| compound | system | functional | remark | result |
|---|---|---|---|---|
| (Ba, Nb) co-doped monoclinic Hf0.5Zr0.5O2 (P21/c) with 6.25% Ba and 12.5% Nb on the cation sites | stress-free, one quasi-random Hf13Zr13Nb4Ba2O64 cell | r2SCAN+rVV10 | the monoclinic phase is strongly distorted | effective coordination number (ECN) of Ba 7.2; mean bond distance of Ba to its bonded neighbours 2.529 Å; effective coordination number (ECN) of O 3.0; mean bond distance of O to its bonded neighbours 2.110 Å |
| Ba-doped antipolar orthorhombic Pbca Hf0.5Zr0.5O2 with 3.12% Ba on the cation sites and 1.56% charge-compensating O vacancies on the O sites | clamped to the polar phase's (111) plane at -3% biaxial strain, in its own lowest orientation, one quasi-random Zr16Hf15BaO63 cell | r2SCAN+rVV10 | - | effective coordination number (ECN) of Ba 7.2; mean bond distance of Ba to its bonded neighbours 2.612 Å; effective coordination number (ECN) of Hf 6.7; mean bond distance of Hf to its bonded neighbours 2.108 Å; effective coordination number (ECN) of Zr 6.7; mean bond distance of Zr to its bonded neighbours 2.128 Å |